Simulation summary

Fe₂Pd₈Zn (space group No. 12) by r2SCAN meta-GGA → C46 1.3 GPa